Simulation summary

single Mo adatom at an Ta-substituted close-packed step of Mo(110), with every second edge atom replaced by Ta
functional: RPBE
remark: the same calculation in r2SCAN+rVV10 missed its lab check on metal adatoms; the added element's arrangement is assumed
ΔE_ads at the bottom of the step, from the free atom (negative for exothermic adsorption): -5.273 eV

lone Ru adatom at an A step (square microfacet) of Ru(0001), with In at every third step-edge site
functional: r²SCAN+rVV10
remark: this method missed its lab check on metal adatoms; the adatom is metastable, as it's lower once it enters or rearranges the surface; the slab's magnetism may be an artefact; the added element's arrangement is assumed
ΔE_ads at the bottom of the step, from the free atom (negative for exothermic adsorption): -6.343 eV

one adsorbed Rh atom at an A-type step (square microfacet) of Rh(111) with an alternating Rh–Ta step edge
functional: RPBE
remark: the same calculation in r2SCAN+rVV10 missed its lab check on metal adatoms; the added element's arrangement is assumed
ΔE_ads at the bottom of the step, from the free atom (negative for exothermic adsorption): -5.117 eV

single Cu adatom at an Co-substituted close-packed step of Cu(100), with every second edge atom replaced by Co
functional: RPBE
remark: the same calculation in r2SCAN+rVV10 missed its lab check on metal adatoms; the added element's arrangement is assumed
ΔE_ads at the bottom of the step, from the free atom (negative for exothermic adsorption): -2.873 eV